{"compound": "Sr3Al2P4", "space_group": "C2/c", "system": "(101) surface plane, terminated by Al over P, from the bulk band edges", "method": "DFT-r2SCAN", "EA [eV]": 2.21}
{"compound": "BaY2Si2O7F2", "space_group": "P-1", "system": "(001) surface plane, terminated by Y over F, from the bulk band edges", "method": "DFT-r2SCAN", "EA [eV]": 0.35}
{"compound": "MgCd2S3", "space_group": "Cmc21", "system": "(100) surface, ending in CdS over MgS, from the bulk band edges", "method": "DFT-r2SCAN", "EA [eV]": 4.26}
{"compound": "strontium phosphinate", "space_group": "C2/c", "system": "(001) surface plane, terminated by HO over O, from the bulk band edges", "method": "DFT-HSE06", "EA [eV]": 1.02}
{"compound": "BaGa2Se4", "space_group": "Cccm", "system": "(011) surface plane, terminated by 2 Se over BaGa2, from the bulk band edges", "method": "r2SCAN+rVV10", "EA [eV]": 3.90}
{"compound": "La2MgGeO6", "space_group": "R-3", "system": "(11-20) surface plane, terminated by O over O and O, from the bulk band edges", "method": "DFT-HSE06", "EA [eV]": 1.39}
{"compound": "Lu2Cu2O5", "space_group": "Pna21", "system": "(100) surface, ending in half a plane of O over Cu, Lu, half a plane of O, O, 2 O, Lu, Cu, Cu, Lu, 2 O, O, 2 O, Lu, Cu, Cu, Lu, 2 O, O, 2 O, Lu, Cu, Cu, Lu, 2 O and O, from the bulk band edges", "method": "DFT-r2SCAN", "EA [eV]": 4.35}
{"compound": "barium copper tin selenide", "space_group": "Ama2", "system": "(011) surface plane, terminated by Se over Ba2Se2, from the bulk band edges", "method": "DFT-HSE06", "EA [eV]": 3.22}
{"compound": "scheelite lutetium orthoniobate", "system": "(001) surface plane, terminated by 2 O over LuNb, from the bulk band edges", "method": "DFT-r2SCAN", "EA [eV]": 3.62}
{"compound": "LiBS2O8", "space_group": "Pc", "system": "(001) surface plane, terminated by half a plane of O over O, half a plane of O and S, from the bulk band edges", "method": "DFT-r2SCAN", "EA [eV]": 2.67}
{"compound": "LaSc(PO4)2", "space_group": "P-3m1", "system": "(0001) surface plane, terminated by half a plane of LaO2 over P, from the bulk band edges", "method": "DFT-r2SCAN", "EA [eV]": 0.90}
{"compound": "Sr2GaNbO6", "space_group": "I4/m", "system": "(100) surface plane, terminated by half a plane of O over half a plane of O and Sr2GaNbO2, from the bulk band edges", "method": "DFT-r2SCAN", "EA [eV]": 2.97}